First-principles data

r²SCAN molecular dynamics predicts that one impact of a neutral 50 eV Ar atom on initially bare TiN(100), after adding 8.4 Cl per nm² (incident normally, aim point 0.1 Å from the uppermost atom, Cl, path passing Cl 2.2 Å above the top at 0.10 Å and Ti at the top at 0.10 Å, slab at 0 K, depth is distance below the host's highest atom, negative above it) (remark: one trajectory, not a mean) has a kinetic energy of the slab (at 45.4 fs) of 21.78 eV, a kinetic energy of the slab (at 70 fs) of 15.98 eV, a kinetic energy of the slab (at 94.6 fs) of 12.53 eV, a kinetic energy of the slab (at 119.5 fs) of 13.34 eV, a kinetic energy of the slab (at 164 fs) of 12.60 eV and a kinetic energy of the slab (at 186.5 fs) of 11.28 eV.

r²SCAN molecular dynamics predicts that one impact of a neutral 5 eV H atom on monoclinic-phase HfO2(-111) without adsorbates (normally incident, aimed 0.80 Å from O at depth 1.2 Å and 1.59 Å from Hf at depth 1.2 Å, substrate temperature 0 K, depths relative to the highest substrate atom, negative above it) (remark: the total energy wasn't well conserved; one trajectory, not a mean) has a kinetic energy of the slab (at 14.6 fs) of 0.31 eV, a kinetic energy of the slab (at 17.1 fs) of 0.29 eV, a kinetic energy of the slab (at 31.1 fs) of 0.37 eV, a kinetic energy of the slab (at 46.7 fs) of 0.40 eV, a kinetic energy of the slab (at 87.5 fs) of 0.99 eV and a kinetic energy of the slab (at 152.1 fs) of 1.46 eV.

r²SCAN molecular dynamics gives one impact of a neutral 5 eV O atom on rearranged a-Si3N4 + F + NH system (normal incidence, impact parameter 1.77 Å to H (0.7 Å above the top) and 1.30 Å to N (at the top), slab at 0 K, depths below the host's highest atom, negative above it) (remark: the total energy wasn't well conserved; one trajectory, not a mean; a learned potential made the glass) a kinetic energy of the slab (at 44.6 fs) of 3.31 eV, a kinetic energy of the slab (at 60.2 fs) of 2.87 eV, a kinetic energy of the slab (at 86.2 fs) of 3.05 eV, a kinetic energy of the slab (at 125.1 fs) of 2.88 eV, a kinetic energy of the slab (at 190.5 fs) of 2.65 eV and a kinetic energy of the slab (at 231.2 fs) of 2.34 eV.